Calculated properties

Be-Ti co-doped h-BN-like GaN (8.33% Be, 8.33% Ti of cation sites), constrained to be planar (zero stress, one Ga40Be4Ti4N48 special quasirandom structure (SQS)) was studied in DFT-LDA (remark: the same calculation in HSE06 missed its lab check), where its theoretical band gap (counting any defect levels) equals 1.57 eV.
the aqueous cleavage of the Si-N bond of Si(NHSiH3)F2-NHSiH3 (a cluster model of silicon nitride) by OH⁻ with N(CH3)4⁺ (3 further explicit waters, etchant at 1 mol/L, its parts already together, associative path) was studied in PBE0-D3(BJ)/SMD//B3LYP-D4 (remark: this method missed its lab check), where its Gibbs free energy of the reactant complex relative to the separated reactants at 25 °C equals 20.6 kJ/mol, its Gibbs energy change from the separated reactants to the first intermediate (adduct) at 25 °C equals -47.4 kJ/mol, its ΔG‡(TS2, H transfer) measured from the separated reactants at 25 °C equals -3.8 kJ/mol, its Gibbs free energy of the second intermediate (adduct) relative to the separated reactants at 25 °C equals -2.7 kJ/mol and its Gibbs energy ΔG of the post-reactive complex relative to the reactants at infinite separation (25 °C) equals -71.3 kJ/mol.
Within HSE, the point defect Os_Sn in cassiterite (tin dioxide) (ground-state configuration in each charge state) (remark: the supercell may bias an open shell's anisotropy; not checked against measurements) is found to have a formation energy relative to the unstrained crystal at -1.5% hydrostatic volume strain, charge +1, Fermi energy at the valence band edge of -88 meV, a formation energy relative to the unstrained crystal at +1.5% hydrostatic volume strain, charge +1, Fermi energy at the valence band edge of 84 meV, a formation energy at -2% (001) biaxial strain relative to the unstrained crystal, charge state +1, Fermi level at the valence band maximum of -160 meV, a formation energy at +2% (001) biaxial strain relative to the unstrained crystal, charge state +1, Fermi level at the valence band maximum of 128 meV, a ΔEf (q = +1, EF = E_VBM) at -1% strain under uniaxial stress along [100] of -18 meV and a ΔEf (q = +1, EF = E_VBM) at +1% strain under uniaxial stress along [100] of 13 meV.
Within r2SCAN ΔSCF on r2SCAN+rVV10 geometries, a Ti atom (in C8H20N2Ti; bonded to 2 N, and to 2 O of the surface) of the adsorbed product of the step O-H* + O-Ti(NEt2)3* → (O)2Ti(NEt2)2* + HNEt2 (earlier: Ti(NEt2)4 binds at O-H and loses NEt2 as HNEt2) on OH-terminated anatase TiO2(001) (4.7 terminal OH nm⁻²) (surface coverage 0.78 nm⁻²) (remark: its lab check passed, but had no case like this; the real surface's full reconstruction is left out; the product may have lower forms; less sure for a transition metal in a compound) is found to have a Ti 2p3/2 binding energy shift relative to the substrate peak of -1.62 eV, an initial-state part of BE(Ti 2p3/2) − BE(substrate Ti 2p3/2) of -1.78 eV and a Ti 2p3/2 final-state shift vs. the substrate line of 0.16 eV.
the elementary step CH3CCH* → CH3CC* + H* at the Co/Si-terminated (110) surface of CoSi2 was studied in optB88-vdW//rev-vdW-DF2 (remark: not checked against measurements), where its energy change of the surface reaction, each species adsorbed on its own equals 0.94 eV.
An In atom (bonded to 5 O; 2.55 Å from the defect) at interstitial H (charge +1; as a hydroxyl; nearest metals Ga at 2.4 Å, Ga at 2.5 Å, In at 2.6 Å, In at 2.6 Å and In at 2.7 Å) in a-In-Ga-O (cation ratio In:Ga = 1:1) was studied in LAK on r2SCAN geometries (remark: such values missed their lab check, which had only other elements; a learned potential made the glass), where its ¹¹⁵In NMR quadrupolar coupling parameter C_Q equals 312 MHz.
Within r2SCAN with a full core hole, an O atom (neighbours Ga at 1.92 Å (which has 4 O), Zn at 1.97 Å (4 O), Zn at 1.99 Å (4 O), Zn at 2.05 Å (4 O); 2.48 Å from the defect) at an O vacancy (charge +2; the missing O was bonded to 1 In and 3 Zn; nearest metals Zn at 2.0 Å, Zn at 2.0 Å, Zn at 2.3 Å, In at 2.4 Å and In at 3.3 Å) in non-crystalline In–Ga–Zn oxide with [In]:[Ga]:[Zn] = 1:1:2 (1 eV smearing, energy calibration from the experimental ZnO peak position) (remark: not checked against measurements; a learned potential made the glass; includes a lasting rearrangement of the glass) is found to have an O K-edge absorption intensity at the top of peak 1 of 3 (as a cross section) of 1.04 Mb, an O K-edge XANES peak height (absolute cross section, 2nd of 3 peaks) of 1.05 Mb and a σ_abs at the 3rd of 3 O K-edge peaks of 0.40 Mb.
Within ωB97M-V/SMD//B3LYP-D4, the aqueous oxidation of the SiF2-Si back bond at an edge site of an H-capped Si10 cluster modelling silicon (100), by H2O2 with HCl (3 additional explicit water molecules, 1 M preassociated etchant, stepwise oxidation) (remark: this method missed its lab check) is found to have an in vacuo electronic energy contribution to the free energy of activation at 25 °C of 57.4 kJ/mol, a solvation contribution to the Gibbs free energy of activation (implicit solvent, 25 °C) of -45.1 kJ/mol, a zero-point correction to the Gibbs free energy barrier at 25 °C of 0.1 kJ/mol, a ΔH‡_thermal (25 °C, excl. ZPE) of -1.4 kJ/mol and an entropic component of the activation free energy (−TΔS, 25 °C) of 61.7 kJ/mol.
Within r²SCAN, the point defect Au_In in bixbyite indium oxide (No. 206) (6-fold O-coordinated In site, mean distance 2.19 Å, total magnetic moment 1 μB for q = +1 and 0 μB for q = 0, metastable configuration for q = +1) (remark: one charge is never the lowest (negative U); such values missed their lab check) is found to have a Franck–Condon relaxation energy in charge state +1 after a vertical transition from charge state 0 of 0.70 eV, a HR factor, q = +1, starting at the q = 0 geometry of 20, a ħω_eff, charge state q = +1, along the +1/0 configuration coordinate of 28 meV, a Franck–Condon relaxation energy in charge state 0 after a vertical transition from charge state +1 of 0.89 eV, a HR factor, q = 0, starting at the q = +1 geometry of 27 and a ħω_eff, charge state q = 0, along the +1/0 configuration coordinate of 28 meV.
Within CCSD(T)//ωB97X-D3(BJ), the gas-phase dissociation ZrCp(NH2)2 → ZrCp(NH2) + NH2 (remark: not checked against measurements) is found to have a 0 K bond dissociation energy of 4.39 eV.
Within r2SCAN on a learned potential's geometries, an added carbon atom in amorphous TaC (mean of the per-cell values) (remark: a learned potential made the glass; too high, as those sites weren't relaxed in DFT) is found to have a median energy of its other sites above the most stable of 2.91 eV.
H in place of one Si atom 4.2 Å below the Si-terminated MnP-type RhSi(011) surface (axes b < a < c, H sits at the side of the vacancy, whose formation is included) was studied in rev-vdW-DF2 (remark: this method missed its lab check on pure metals), where its ΔE_sub for H replacing Si, gas-phase ½ H2 and solid Si references equals 2.58 eV.
Within r²SCAN, Au diffusion along the coincidence interface of Rh(111) with Ti-terminated TiN(111) (matched at 16:13 surface cells, rotated by 13.9°, TiN strained by -0.4% and -0.4%) (remark: this method missed its lab check; an idealized interface; metastable, as the host can rebuild around the defect) is found to have an activation energy for migration of the Au–vacancy pair on Rh sites along [-101] of 1.82 eV and an activation energy for migration of the Au–vacancy pair on Rh sites along [1-21] of 1.82 eV.
Within r2SCAN+rVV10, the short-circuited NbN(111)/Pca2_1-Hf0.5Zr0.5O2(001)/NbN(111) heterostructure with each electrode terminated by its Nb plane (8 cation planes thick, ordered alloy, rock-salt NbN strained to fit the film, abrupt single-domain model, polarization counted from cubic fluorite, polarized from bottom to top, with one O moved from the film's outermost layer into the electrode at the bottom interface, one per 79 Å², neutral cell) (remark: not checked against measurements; an electrode reconstructed; the defect may be spread over several sites) is found to have a relaxed nearest-neighbour distance from the displaced O to N of 2.80 Å.
The point defect K_Ag in silver (Ag) (No. 225) was studied in r²SCAN, where its K Bader charge equals 0.66 e, its μ(K) equals 0 Bohr magnetons, its relaxation volume equals 15.1 Å^3 and its minimum K-Ag distance equals 3.02 Å.
tetragonal MoSi2(110)/graphene-bilayer coincidence interface with C replacing Si (solute substituted into the most highly compressed Si site, one per 0.71 nm², 4:13 surface cells matched, rotation angle 13.9°, graphene strains 2.1% and 1.8%) was studied in r2SCAN+rVV10 (remark: not checked against measurements; an idealized interface, with no sites tried inside the graphene), where its segregation energy from substitutional solution in the MoSi2 bulk (negative when the solute is bound) equals -0.30 eV.
An O atom (neighbours Zn at 2.01 Å (which has 5 O), Zn at 2.02 Å (4 O), Zn at 2.12 Å (4 O), In at 2.21 Å (5 O)) in non-crystalline In–Ga–Zn oxide with [In]:[Ga]:[Zn] = 5:1:6 (defect-free quenched configuration #7, spectral broadening 1 eV, measured ZnO peak used as the energy calibration standard) was studied in r2SCAN with a full core hole (remark: such values missed their lab check; a learned potential made the glass), where its photon energy at which the O K-edge absorption cross section first reaches 0.25 Mb equals 531.49 eV, its center of mass of the O K-edge XAS spectrum between 528 and 548 eV equals 538.32 eV, its X-ray absorption peak energy Ep (O K edge, 1st of 2 peaks) equals 533.8 eV and its energy of the 2nd of 2 peaks in the O K-edge XANES equals 536.2 eV.
the aqueous cleavage of the Si-Si bond of SiF-Si at a corner of a ten-atom cage cut from silicon and capped with H, as on a (111) face (a cluster model of silicon) by acid hydrolysis with H3O⁺ (3 further explicit waters, etchant at 1 mol/L, associative path) was studied in ωB97M-V/C-PCM//B3LYP-D4 (remark: this method missed its lab check; in ωB97M-V/SMD it lies below a neighboring minimum, so is no barrier from that side; probably too high, as the hydronium must stay beside the bond), where its free energy of the third transition state (2 hydrogen transfers) relative to the isolated reactants at 25 °C equals 188.8 kJ/mol.
The point defect Zr_W in tungsten (W) (No. 223) (lowest-energy inequivalent site) was studied in RPBE on r2SCAN geometries (remark: not checked against measurements), where its heat of solution of Zr from bulk zirconium equals 0.36 eV.
Within r2SCAN on HSE06 geometries, the point defect Se_C in 4H-silicon carbide (4H polytype, charge +1, spin 1/2, on the hexagonal site of C, about Cs symmetry, nucleus: C with 4 Si at 1.84 to 1.89 Å, 1.84 Å from the atom with the most spin) (remark: in a test radical the isotropic part was over 25% off the all-electron value) is found to have an isotropic HFCC for ¹³C of 52.1 MHz and an anisotropic ¹³C HFC A_aniso (A∥ = A_iso + 2A_aniso) of 1.01 MHz.
A Sb atom (in HIOSb; bonded to O and I, and to O of the surface) of the adsorbed product of the step O-SbI2* + H2O → O-SbI(OH)* + HI (earlier: SbI3 binds at O-H and loses I as HI) on (101) surface of α-cristobalite SiO2 with a single-silanol density of 4.9 nm⁻² (surface coverage 0.61 nm⁻²) was studied in HSE06 ΔSCF on r2SCAN+rVV10 geometries (remark: its lab check passed, but had no case like this; its calibration, in a metal, may not carry over; the product may have lower forms; less sure, as electrons probably drifted into a level that the hole pulls down), where its Sb 3d5/2 binding energy (referenced to the vacuum level of the adsorbate-free surface, calibrated to one measured line) equals 536.95 eV.
The V_Ga–H_i complex in zincblende gallium phosphide (charge -1, spin 1/2, about Cs symmetry, nucleus: Ga with 4 P at 2.35 to 2.38 Å, 2.35 Å from the atom with the most spin) was studied in PBEsol on HSE06 geometries, where its net unpaired spin inside the atomic Voronoi polyhedron equals 0.007 electrons.
A Zn atom (bonded to 5 O; 2.51 Å from the defect) at an O vacancy holding one H (charge +1; as H on metal; the missing O was bonded to 1 In, 2 Ga and 1 Zn; nearest metals Ga at 1.9 Å, In at 2.4 Å, Zn at 2.5 Å, Ga at 2.6 Å and Ga at 3.5 Å) in amorphous In-Ga-Zn oxide (In:Ga:Zn = 3:2:1) was studied in r²SCAN (remark: not checked against measurements; a learned potential made the glass; without the cell's charged background, about 0.2 eV higher per unit of positive charge; with the core hole its sign may differ), where its Zn 1s binding energy shift in the initial-state approximation, relative to the Zn mean in the pristine film equals 0.42 eV and its initial-state Zn 1s core-level shift (CLS) from the same atom's binding energy in the pristine structure equals 0.17 eV.
gaseous MeNHNH2 (name: methylhydrazine) was studied in G0W0@ωB97X-D3(BJ)//ωB97X-D3(BJ) (remark: not checked against measurements), where its binding energy of occupied level 8 counted down from the HOMO, degenerate levels counted once equals 21.9 eV, its binding energy of occupied level 9 counted down from the HOMO, degenerate levels counted once equals 25.3 eV and its binding energy of occupied level 10 counted down from the HOMO, degenerate levels counted once equals 30.1 eV.
Within GGA-PBEsol, Al migration by the interstitial mechanism in zinc-blende ZnS (F-43m) (path: the lowest for long-range travel, charge +1) (remark: a rival form or path lies close; not checked against measurements) is found to have a pressure derivative of the migration barrier, dE_m/dP of 4.4 Å^3, a biaxial strain sensitivity of the activation energy for migration, (001) plane, tension positive, signed minimum over orientations of -20 meV/%, a biaxial strain sensitivity of the activation energy for migration, (001) plane, tension positive, signed maximum over orientations of -12 meV/%, a minimum strain derivative of the migration barrier over orientations, uniaxial stress along [110] (tensile strain positive) of -39 meV/% and a maximum strain derivative of the migration barrier over orientations, uniaxial stress along [110] (tensile strain positive) of 27 meV/%.
platinum dialuminide (PtAl2) (No. 225) (fluorite phase, (110)[1-10] shear deformation with the remaining strain components free to relax) was studied in GGA-PBEsol (remark: past the first instability in r2SCAN), where its shear stress (true) at 14% applied shear strain equals 4.88 GPa, its shear stress (true) at 17.5% applied shear strain equals 5.95 GPa, its shear stress (true) at 21% applied shear strain equals 7.23 GPa, its shear stress (true) at 24.5% applied shear strain equals 8.67 GPa, its shear stress (true) at 28% applied shear strain equals 10.4 GPa and its shear stress (true) at 31.5% applied shear strain equals 12.3 GPa.
Within GGA-PBEsol, Al,Ta-codoped polar orthorhombic ZrO2 (Pca2₁) with 6.25% Al and 6.25% Ta on the cation sites (biaxially strained (-2%) (001) film, single Zr28Al2Ta2O64 SQS, coherent polarization reversal through the tetragonal structure) (remark: not checked against measurements) is found to have a polarization switching barrier of 38.5 meV per formula unit, an energy difference between the reversed and initial states at fixed dopant positions of 2.6 meV per formula unit and a Psp (half the switching charge along c) of 56.7 μC cm⁻².
a freestanding ZrO2 membrane with (111) faces and 5 cation layers, derived from the polar oIII polymorph (Pca2_1) (46 Å² surface cell with 1 × (3 O removed, 2 N substituted in) on each side, polar along [001]) was studied in r2SCAN+rVV10 (remark: not checked against measurements), where its interlayer relaxation between cation layers 1 and 2 relative to the bulk (numbered from the positive polar surface) equals -3.5 %, its interlayer relaxation between cation layers 2 and 3 relative to the bulk (numbered from the positive polar surface) equals 1.7 %, its interlayer relaxation between cation layers 3 and 4 relative to the bulk (numbered from the positive polar surface) equals 1.2 % and its interlayer relaxation between cation layers 4 and 5 relative to the bulk (numbered from the positive polar surface) equals -2.9 %.
Within LAK with a full core hole on r2SCAN geometries, a random O atom in InGaZnO4 quenched into the amorphous state at 3 K ps⁻¹ (no defects) (remark: such values missed their lab check; a learned potential made the glass) is found to have a mean O K-edge absorption onset over 64 sites (cross-section threshold 0.25 Mb, 1 eV broadening, calibrated to the measured ZnO peak) of 532.14 eV, a photon energy at which the O K-edge absorption cross-section rises to 0.25 Mb (lowest of 64 sites, 1 eV broadening, calibrated on the experimental ZnO peak) of 530.91 eV, a maximum O K-edge absorption onset over 64 sites (cross-section threshold 0.25 Mb, 1 eV broadening, calibrated to the measured ZnO peak) of 533.47 eV, a site-to-site variation in the oxygen K-edge onset (1σ, 64 sites) of 0.51 eV and an onset energy of oxygen K-shell absorption (0.25 Mb crossing, 1 eV spectral broadening, calibrated with the measured ZnO peak, average of the 8 atoms with bonds to 2 Ga and 1 Zn) of 532.60 eV.
Within one-shot HSE06 on r2SCAN+rVV10 orbitals and geometries, a freestanding AlN thin film with (0001) orientation and 7 cation layers derived from the wurtzite structure (P63mc) (2×2 surface cell, positive face with 3 OH⁻ added, negative face with 3 H⁺ added, 1 Lu replacing Al per 33 Å² cell, located in the positive face's outermost cation layer) (remark: the same calculation in r2SCAN+rVV10 missed its lab check; includes a lasting rearrangement of the host) is found to have a Lu segregation energy relative to the film center, negative when favorable of -3.167 eV per Lu.
zinc blende Al0.67Sc0.33N with Hf on 2.08% of the cation sites and C on 2.08% of the anion sites (stress-free, one quasi-random Al31Sc16HfCN47 cell) was studied in r²SCAN (remark: not checked against measurements), where its energy referenced to the wurtzite polymorph equals 109.6 meV per formula unit.
Within r2SCAN+rVV10, a freestanding HfO2 membrane with (010) faces and 6 cation layers, derived from the antipolar orthorhombic Pbca polymorph (2 O removed from each face of the 50 Å² slab cell with 2 F added for each one, indexed using cell edges of 10.0, 5.2 and 5.0 Å) (remark: not checked against measurements) is found to have an interlayer spacing between cation layers 1 and 2 (numbered from the surface, averaged over both faces) of 2.580 Å, an interlayer spacing between cation layers 2 and 3 (numbered from the surface, averaged over both faces) of 2.616 Å and an interlayer spacing between cation layers 3 and 4 (numbered from the surface, averaged over both faces) of 2.603 Å.